Formula & Case & Theory & Remark & Result \\
\hline
(0001) face of beta-Si$_{3}$N$_{4}$ carrying 6.0 NH$_{2}$ sites and 6.0 NH sites per nm² & band of the rock of CH3 bonded to N (mixed with the antisymmetric deformation of CH3 bonded to N; the highest in wavenumber of 3 such; 2 modes per cell) at the reacting site after the step N-H* + SiMe2(NMe2)2 → N-SiMe(NMe2)2* + CH4, 1.5 nm² cell & r2SCAN+rVV10 & the product may have lower forms & band composition (share of the assigned motion) 57 % \\
fluorinated β-Ga2O3(010), with 11.6 F per nm² & ligand transfer F* + BCl3 → Cl* + BFCl2, which hands Cl to a top Ga atom (originally bonded to 3 F and 2 O; already with 2 Cl in place of as many F), 1.37 nm² cell & ωB97M-V//r2SCAN+rVV10 & not checked against measurements; the ligand ends on another atom; the surface is metastable, as it has a lower form & ΔE (separated reactants → separated products) -1.00 eV \\
Cu(100) with 1/4 ML of substitutional Mo in the topmost layer & - & r2SCAN+rVV10 & the added element's arrangement is assumed & work function Φ 4.5 eV \\
t-phase (P42/nmc) Hf$_{0.5}$Zr$_{0.5}$O$_{2}$ with Al dopants on 6.25% of cation sites and both compensating (1.56%) and uncompensated (1.56%) vacancies on the O sublattice & stress-free, one quasi-random Hf15Zr15Al2O62 cell & GGA-PBEsol & not checked against measurements; the atoms moved further after the cell was relaxed, which leaves some stress & pseudocubic short-axis length 5.037 Å; intermediate pseudocubic lattice constant 5.040 Å; longest pseudocubic lattice parameter 5.156 Å \\